Crystal, Space group, System, Method, Remark, Result
ZnFe2O4, I41/amd, -, PBE, -, lattice parameter a 5.964 Å; cell length c 8.630 Å
FeB-type NiY(001) surface, -, 10.8 Å thin film, PBEsol, -, DOS within ~0.2 eV of EF 0.634 states/eV per atom
iron palladium (FePd), #166, "neutral Fe_{Pd} center, periodic cell with 32 atoms", PBEsol, -, DOS within ~0.4 eV of EF 0.942 states/eV per atom; electron spin polarization in an energy window around EF -61.18 %; total spin magnetic moment of the cell 52.36 μB; highest spin magnetic moment among all atomic sites 2.864 μB
sodium thallide (NaTl), #221, -, vdW-DF2, -, DOS within ~0.2 eV of EF 0.546 states/eV per atom; Fermi-surface average of vF 9.336 10⁵ m/s
As2S2Te, #109, -, r²SCAN+D3(BJ), -, formation energy -0.01 eV per atom
T′-phase lanthanum cuprate(100) surface, -, 7.9 Å thin film, r²SCAN, -, vacuum work function 4.62 eV
CaMg4Y, F-43m, "Mn substituting for Mg, 1 in 16", r²SCAN, doubtful, total spin magnetic moment of the cell 4.457 μB
ordered PtGe0.125Si0.875, #6, -, PBEsol, -, lattice parameter a 5.937 Å; unit cell dimension b 3.615 Å; cell length c 11.23 Å; conventional unit-cell parameter β 90.10 deg
AsCuMg, #129, -, PBE, -, formation energy -0.35 eV per atom
L12 PdAu3, Pm-3m, "neutral Pd-on-Au antisite, 32-atom cell", PBE, doubtful, DOS within ~0.4 eV of EF 0.416 states/eV per atom
HfO8SiTi2, #6, -, PBEsol, -, bulk modulus B 236 GPa
As2GaIn2Sb(010) surface, #44, 13.1 Å thin film, PBEsol+D3(BJ), doubtful: it includes the strain energy of another functional's geometry, surface formation energy 0.80 J/m2
CdO3Sn2(100) surface, #12, 4.6 Å thin film, PBE, -, average nearest-neighbor distance ⟨dNN⟩ 2.108 Å; distance between the top and bottom atomic planes of the slab 3.087 Å; shortest interatomic contact 2.014 Å
TaNb3Ru4, Cmmm, -, PBEsol, -, bulk modulus B 259 GPa
HfSn3O8, P2/m, -, rSCAN, doubtful: it includes the strain energy of another functional's geometry, formation energy -2.41 eV per atom
HfS2Se2Ta, -, sheet, PBE, -, vacuum work function 4.97 eV
germanium diselenide (GeSe2), #122, "(110) surface, 6.4 Å thin film", PBE, -, ionization energy 5.86 eV
As4Ga5InP2, #156, "neutral V_{Ga} center (site 3 of 5), 36-atom cell, μi = μi(pure element)", PET-OMat-S (machine-learned potential), -, defect formation energy 1.45 eV
As2In6P3Sb, #157, "Fe_{In} center (next to 2 As, 1 P and 1 Sb), site fraction 1/18", HSE06, "doubtful: the step to a band edge, which was taken from another method's bands, may not hold here", calculated widest DOS gap near the Fermi level EF 0.633 eV; calculated energy gap between occupied and unoccupied states 0.633 eV
Sr2PbAl3Ge3H3, R3, -, r²SCAN, -, directional harmonic mean hole mass ⟨1/mh*⟩⁻¹ 0.621 m₀; highest phonon frequency at q = 0 for the cell used in the calculation 1368 cm⁻¹
zinc-blende boron phosphide(110) surface, #216, 19.2 Å thin film, PBE, -, ionization energy 5.47 eV
Sn3Si2GeO12, P2, -, PBE, -, avg. distance from Si to its 4 NNs 1.641 Å; avg. distance from Ge to its 4 NNs 1.775 Å
AlAs2In2Sb(11-20) surface, #156, 8.6 Å thin film, PET-OMAD-S (machine-learned potential), -, surface formation energy 0.45 J/m2
CsO2, I4/mmm, "neutral O vacancy, under -2% of biaxial strain in the (001) plane, 24-atom cell, Cs-rich", AM05, doubtful: it includes the strain energy of another functional's geometry, defect formation energy 0.47 eV